Computed values

Within ωB97M-V/SMD//B3LYP-D4, the second transition state in the aqueous cleavage of the Si-O bond of Si(OSiH3)2(OH)-OH (a cluster model of SiO2) by two HF (3 further explicit waters, etchant at 1 mol/L, its parts already together, associative path; at this point: H transfer) is found to have a Si-O Wiberg bond order (bond to the leaving group) of 0.49, an intrinsic atomic orbital charge on the central Si of 1.92 e and an intrinsic atomic orbital charge on the leaving O of -0.79 e.

the first transition state for Si–O bond cleavage in Si(OH)3-OSi(OH)3 (SiO2 cluster model) by H3PO4 in water (2 further explicit waters, etchant at 1 mol/L, associative path; at this point: Si-O forms) was studied in ωB97M-V/SMD//B3LYP-D4, where its Si-O Wiberg bond order (bond to the leaving group) equals 0.69, its intrinsic atomic orbital charge on the central Si equals 1.92 e, its intrinsic atomic orbital charge on the leaving O equals -1.02 e and its Si-O Wiberg bond order (forming bond) equals 0.22.